{"formula": "unfunctionalized hexagonal La2O3(0001)", "case": "reaction LaCl3(PMe3)* + 3 H* (on O) → La vacancy holding 3 H + LaCl3(PMe3)(g) at a top La atom (originally bonded to 6 O), surface unit cell of 1.20 nm²", "xc": "ωB97M-V//r²SCAN+rVV10", "remark": "not checked against measurements; a state may be metastable", "desorption energy of the etch product [eV]": 4.89}
{"formula": "β-Si3N4(0001) surface with 6.0 NH2 and 6.0 NH groups per nm²", "case": "etch step (*N)2Si(OH)2 + H2O(g) + NH3(g) → (*N)Si(OH)3 + *NH + NH3(g) (H2O breaking the Si-N back bond, with NH3 as the proton's relay; once the site has reacted with 1 H2O; the site also has a dative bond to *NH2), surface unit cell of 1.50 nm²", "xc": "HSE06-D3(BJ)//r²SCAN+rVV10", "remark": "not checked against measurements; other bonds change too", "reaction energy (from the separated reactants to the separated products) [eV]": -1.43, "reaction energy (from the separated reactants to the separated products, at the best site found) [eV]": -1.47, "reaction energy (from the separated reactants to the adsorbed products, before desorption) [eV]": -1.80, "desorption energy of the gaseous product [eV]": 0.37}
{"formula": "reaction Ru(dmpd)2* → Ru(CH3C(CH)CHC(CH2)CH3)(dmpd)* + H* on Ru(0001) precovered with 10.1 H per nm²", "case": "1.59 nm² cell, dmpd: 2,4-dimethylpentadienyl", "xc": "harmonic transition-state theory on optB88-vdW//rev-vdW-DF2", "remark": "the same calculation in rev-vdW-DF2 missed its lab check on clean surfaces' barriers; the search may have missed a lower arrangement of the layer; any barrier to entering the layer is left out; may be too fast, as any rise to the separated fragments isn't counted", "log10 of the reaction probability per collision from the gas (300 °C, if the layer doesn't block it)": 0.0}
{"formula": "bare zinc-blende ZnS(110)", "case": "surface Zn atom (bonded to 3 S, and to Br of the adsorbate; 0.1 Å below the adsorbate-free surface's top heavy atom) beside reacted HBr (split into Br (on Zn) and H (on S)), coverage 0.82 × 10¹⁴ cm⁻²", "xc": "PBEsol ΔSCF on r²SCAN+rVV10 geometries", "remark": "its lab check passed, but had no case like this; its calibration, in a metal, may not carry over; other products may be lower", "core-level Zn 2p3/2 binding energy (from the vacuum level of the adsorbate-free surface, calibrated to one measured line) [eV]": 1026.77}
{"formula": "gas-phase dissociation V(OH)(OEt)3⁻ → V(OEt)3⁻ + OH", "xc": "ωB97M-V//ωB97X-D3(BJ)", "remark": "not checked against measurements", "dissociation energy at 0 K [eV]": 4.49}
{"formula": "COH(ads) → OH(ads) + C(ads) on Al-terminated NiAl(100)", "xc": "harmonic transition-state theory on optB88-vdW//rev-vdW-DF2", "remark": "the same calculation in rev-vdW-DF2 missed its lab check on barriers; the saddle has no imaginary mode on a rigid slab", "log10 of the forward rate constant in s⁻¹ (200 °C)": 8.4, "log10 of the forward rate constant in s⁻¹ (300 °C)": 9.0, "log10 of the forward rate constant in s⁻¹ (400 °C)": 9.5, "log10 of the backward rate constant in s⁻¹ (300 °C, per site at unit coverages)": -13.4}
{"formula": "unpassivated Cu2O(111) surface", "case": "etch step CF4(g) → CF3 (near the surface, with no covalent bond to it) + F (on 1 Cu), with the surface's Cu-Cu and Cu-Cu formed (CF4 breaking its C-F bond), 1.24 nm² supercell", "xc": "transition-state theory on HSE06-D3(BJ)//r²SCAN+rVV10", "remark": "not checked against measurements; its electronic state is in doubt; the surface is metastable, as it has a lower form", "log10 of the rate of crossing the barrier in s⁻¹ (from the gas at 1 Torr, per free site, 25 °C)": -29.9, "log10 of the rate of crossing the barrier in s⁻¹ (from the gas at 1 Torr, per free site, 250 °C)": -15.1, "log10 of the rate of crossing the barrier in s⁻¹ (from the gas at 1 Torr, per free site, 600 °C)": -7.0, "log10 of the rate constant of crossing the barrier in s⁻¹ (from the adsorbed state, 25 °C)": -22.5, "log10 of the rate constant of crossing the barrier in s⁻¹ (from the adsorbed state, 250 °C)": -6.8}
{"formula": "clean AlAs(001)-c(4×4)β", "case": "reaction PH2C(CH3)3(g) → PHC(CH3)3* + H* (dissociative adsorption) at the two atoms of one dimer (bare As and bare As), the dimer is the middle one of its block, 1.28 nm² cell", "xc": "r²SCAN+rVV10", "remark": "other bonds change too", "change in the cell's outward dipole (with the products adsorbed, from the surface before the step) [e Å]": 0.53}